Simulation summary

| Compound | Symmetry | Theory | Result |
|---|---|---|---|
| HfZrSe2S2 | P2/m | r2SCAN+rVV10 | cell volume per atom 24.1 Å3/atom |
| TiAsTe | Immm | r2SCAN+rVV10 | theoretical energy band gap 0.00 eV |
| FeCoAl2 | Imma | r²SCAN | net magnetization 0.00 μB/atom |
| HfCo3B2 | R-3m | r²SCAN | net magnetization 0.00 μB/atom |
| FeNi2Au | P-1 | r²SCAN | net magnetization 1.15 μB/atom |
| MnSO4·H2O | C2/c | r2SCAN+U | largest atomic magnetic moment 4.25 μ_B; μ0M 0.00 T; energy change from FM to the most stable non-FM ordering -6 meV per magnetic atom |
| TiTa2O7 | C2/c | r2SCAN+rVV10 | cell volume per atom 11.3 Å3/atom |
| PtO(SeO4) | P212121 | r2SCAN+rVV10 | ΔEf -0.54 eV atom⁻¹ |